Computed values

MoS2(1L)/Al2Se3(1L) stack (polar Al2Se3, α-In2Se3 prototype), 2×2 on √3×√3 cells, rotated by 30°, the polar layer strained to fit, the polar layer's dipole towards MoS2, which lies on its fourfold side; HSE06-D3(BJ) on r²SCAN+rVV10 geometries (remark: not checked against measurements); electrostatic potential step ΔV (upper minus lower vacuum) 1.950 V
heterostructure of monolayer MoS2 on polar monolayer CuGaP2Se6, 2×2 on 1×1 cells, the polar layer strained to fit, the polar layer's dipole towards MoS2, which lies on its side with the Cu; HSE06-D3(BJ) on r²SCAN+rVV10 geometries (remark: not checked against measurements); electrostatic potential step ΔV (upper minus lower vacuum) 0.292 V
InSe(1L)/Al2Te3(1L) stack (polar Al2Te3, α-In2Se3 prototype), 1×1 on 1×1 cells, the polar layer strained to fit, the polar layer's dipole away from InSe, which lies on its sixfold side; HSE06-D3(BJ) on r²SCAN+rVV10 geometries (remark: not checked against measurements); electrostatic potential step ΔV (upper minus lower vacuum) -1.522 V
monolayer GaSe-type AlS on a polar monolayer of CuInP2S6, √3×√3 on 1×1 cells, rotated by 30°, the polar layer strained to fit, the polar layer's dipole towards GaSe-type AlS, which lies on its side with the Cu; HSE06-D3(BJ) on r²SCAN+rVV10 geometries (remark: not checked against measurements); electrostatic potential step ΔV (upper minus lower vacuum) 0.581 V
heterostructure of monolayer PtS2 on polar monolayer CuInP2S6, √3×√3 on 1×1 cells, rotated by 30°, the polar layer strained to fit, the polar layer's dipole away from PtS2, which lies on its side without the Cu; HSE06-D3(BJ) on r²SCAN+rVV10 geometries (remark: not checked against measurements); electrostatic potential step ΔV (upper minus lower vacuum) -0.626 V
1L-PtS2 on polar 1L α-In2Se3, 2×2 on √3×√3 cells, rotated by 30°, the polar layer strained to fit, the polar layer's dipole towards PtS2, which lies on its fourfold side; HSE06-D3(BJ) on r²SCAN+rVV10 geometries (remark: not checked against measurements); electrostatic potential step ΔV (upper minus lower vacuum) 1.330 V
PtS2(1L)/Ga2S3(1L) stack (polar Ga2S3, α-In2Se3 prototype), 1×1 on 1×1 cells, the polar layer strained to fit, the polar layer's dipole away from PtS2, which lies on its sixfold side; HSE06-D3(BJ) on r²SCAN+rVV10 geometries (remark: not checked against measurements); electrostatic potential step ΔV (upper minus lower vacuum) -1.832 V
monolayer GaSe-type AlS on a polar monolayer of α-In2Se3, 2×2 on √3×√3 cells, rotated by 30°, the polar layer strained to fit, the polar layer's dipole away from GaSe-type AlS, which lies on its sixfold side; HSE06-D3(BJ) on r²SCAN+rVV10 geometries (remark: not checked against measurements); electrostatic potential step ΔV (upper minus lower vacuum) -1.269 V
monolayer MoS2 on a polar monolayer of α-In2Se3-type Ga2S3, 2×2 on √3×√3 cells, rotated by 30°, the polar layer strained to fit, the polar layer's dipole away from MoS2, which lies on its sixfold side; HSE06-D3(BJ) on r²SCAN+rVV10 geometries (remark: not checked against measurements); electrostatic potential step ΔV (upper minus lower vacuum) -1.613 V